DFT results

* Ti3Zn2O, film with its surfaces parallel to the (001) planes, film thickness ~8 Å, plane indexed on the ordered lattice, Hf replacing the outermost Ti atoms: r²SCAN average DOS within approximately ±0.2 eV of the Fermi level 0.646 states/eV per atom, spin polarization P close to the Fermi level -1.58 %, maximum site-projected spin moment 1.041 μ_B
* Sn5Ge5Si6 (Cm, monoclinic): r2SCAN+SOC formation energy 0.1 eV/atom
* SrMg5P4 (P-3m1, trigonal): r²SCAN computed largest energy gap near the Fermi level 1.613 eV, computed gap between the highest occupied and lowest unoccupied levels 1.613 eV
* Ge2TeS3 (C2, monoclinic): r²SCAN bulk modulus B0 21 GPa
* In3P2As(100) surface (C2, monoclinic), thickness t = 18.9 Å: GGA-PBEsol computed minimum direct band gap 0.705 eV
* Mg4Cu2Zn (R-3m), (0001) surface, 7.0 Å film: r²SCAN surface formation energy 0.9 J m⁻²
* RhNbO4(010) surface (P2/c, monoclinic), thickness t = 11.4 Å: r²SCAN E_vac − E_VBM 6.8 eV
* infinite-layer SrCuO2 (P4/mmm), N substituting for O, 1 in 16: AM05 average DOS within approximately ±0.4 eV of the Fermi level 0.370 states/eV per atom
* Pt3Ni5(11-20) surface (R3m, rhombohedral), thickness t = 6.6 Å: r²SCAN computed bandgap 0.0 eV
* Au2Ag8In (C2/m, monoclinic): r²SCAN formation energy -0.1 eV/atom
* Ag4Zn3 (P6/mmm, hexagonal): PET-MAD-S 1.6 (machine-learned potential) elastic modulus C44 6.39 GPa, Poisson's ratio (Hill) 0.381
* Ge3Si (C2), Al substituting for Si (next to 3 Ge and 1 Si), 1 in 6: optB88-vdW (remark: doubtful: it includes the strain energy of another functional's geometry) substitution energy 0.1 eV